Simulation summary

1. α-cristobalite SiO2(101) with 4.9 single silanols per nm², loss peak (mostly the O-H stretch of OH bonded to Si) in the infrared difference spectrum (after less before, reacting groups only, field normal to the surface, 20 cm-1 line width) of the step O-Hf(C5H5)(OH)2* + H2O → O-Hf(OH)3* + CpH (earlier: HfCp(NMe2)3 binds at O-H and loses NMe2 as HNMe2, then H2O replaces the grafted group's NMe2 with OH, releasing HNMe2 (twice)), 1.6 nm² cell: r²SCAN+rVV10 (remark: such values missed their lab check in r2SCAN+rVV10; the product may have lower forms) harmonic wavenumber 3777 cm⁻¹
2. HfO₂(1̄11) (monoclinic, clean surface), band of the skeletal bend at N bonded to two C and Hf (mixed with the Hf-N stretch of N bonded to two C and Hf; rock of CH3 bonded to N; the higher in wavenumber of 2 such; one mode per cell) at the reacting site after the step SiMe2(NMe2)2 → SiMe2(NMe2)* + NMe2*, computational cell 1.3 nm² in area: r²SCAN+rVV10 (remark: such values missed their lab check in r2SCAN+rVV10; the product may have lower forms) harmonic wavenumber 533 cm⁻¹, harmonic wavenumber after deuteration (H → D) 460 cm⁻¹
3. β-Si3N4(0001) with 6.0 NH2 and 6.0 NH per nm², band of the symmetric C-H stretch of CH3 bonded to N (2 modes per cell) at the reacting site after the step N-Hf(NH2)(NMe2)2* + NH3 → N-Hf(NH2)2(NMe2)* + HNMe2 (earlier: Hf(NMe2)4 binds at N-H and loses NMe2 as HNMe2, then NH3 replaces the grafted group's NMe2 with NH2, releasing HNMe2), 1.5 nm² cell: DFT (PBEsol) (remark: such values missed their lab check in r2SCAN+rVV10; another conformer than in r2SCAN+rVV10; the product may have lower forms) intensity-weighted band centre (harmonic) 2842 cm⁻¹
4. wurtzite GaN (space group P63mc), B on Ga's site next to P on N's site, charge 0, Cs symmetry, local vibrational mode: the 2nd highest of 7: RPBE at r²SCAN's lattice (remark: may lie within the host's longitudinal optical band) harmonic wavenumber 761 cm⁻¹
5. a-InGaZnO₄ terminated by OH at an areal density of 6.9 nm⁻², band of the O-H stretch of OH bonded to Ga and In (one mode per cell) at the reacting site after the step O-H* + O-SiH2(NHtBu)* → (O)2SiH2* + tBuNH2 (earlier: SiH2(NHtBu)2 binds at O-H and loses NHtBu as tBuNH2), computational cell 1.2 nm² in area: rev-vdW-DF2 (remark: such values missed their lab check in r2SCAN+rVV10; one small patch, and a learned potential made the glass; the product may have lower forms) harmonic wavenumber 3635 cm⁻¹